Q: What does PET-OMAD-S+D3(BJ) (machine-learned potential) give for As2 In5 P2 Sb1 in I-4m2, tetragonal?
A: The min. optical phonon freq. at Γ (imag. as negative) is 34.83 1/cm.

Q: What does PBE give for Hf1 O6 Sr2 Ti1 in Fm-3m, cubic (-2.4% uniaxial strain along [001])?
A: The V/N is 13.1 Å3/atom.